DFT results

1T-VS2 (P-3m1) by rVV10 => magnetic moment 0.20 μB/atom
ZrTaIr$_2$ (P4/mmm), (110) surface, 10.5 Å thick film by r2SCAN => surface formation energy 2.45 J/m^2
Ca$_2$YAgSe$_4$ (P2/m), neutral Ag-site vacancy, 32-atom host supercell, chemical potentials taken from the elemental phases by PBEsol => formation energy E$_f$ 0.59 eV
CCdTS (Cu$_2$CdSnS$_4$) (Pmn2$_1$), Br substitutional on S (site 1 of 3), 1-in-16 replacement by HSE06 (remark: doubtful) => theoretical largest gap near E$_F$ 0.428 eV; vs experimental value: undoped Cu2CdSnS4 (I-42m): band gap = 1.41 eV
C49 zirconium disilicide, (100) surface, 3.7 Å thick film by PBEsol (remark: doubtful) => vacuum work function 4.38 eV; vs experimental value: ZrSi2 (Cmcm): work function = 3.95 eV
RbNaPtAs$_2$ (Cmcm), Se substitutional on As, 1-in-16 replacement by r2SCAN => lattice parameter along the a axis 6.765 Å, unit-cell parameter b 12.84 Å, c-axis lattice parameter 5.881 Å, ΔV/V (per-atom volumes) -1.427 %
BaNd2CoO5 (Immm), (100) surface, 3.7 Å film by rigid-ion Morse (force field) => surface formation energy 1.16 J/m^2
Pt$_2$Sn (I4/mmm), (100) surface, 3.9 Å thick film by r2SCAN+SOC => vacuum work function 4.85 eV
Cr3Si-type Mo$_3$Al, Sc substitutional on Al, 1-in-8 replacement by LDA => density of electronic states g(E) within roughly 0.4 eV on either side of the Fermi level 0.477 states/eV per atom
Hf$_3$Zn$_2$ (P4/mmm) by PET-MAD-S 1.6 (machine-learned potential) => mean atomic volume 18.6 Å³ per atom
Ba2UCuO6 (I4/m), H substituting for O (4-fold site), 1 in 18 by PBEsol => theoretical largest gap near E$_F$ 0.534 eV, theoretical energy gap between occupied and unoccupied states 0.000 eV
RbLiZnO2 (C2/m), Au substituting for Zn, 1 in 6 by r2SCAN => lattice parameter along the a axis 10.88 Å, unit-cell parameter b 3.445 Å, c-axis lattice parameter 8.491 Å, average distance from the dopant site to its 4 nearest neighbors 2.286 Å, ΔV/V (per-atom volumes) 3.919 %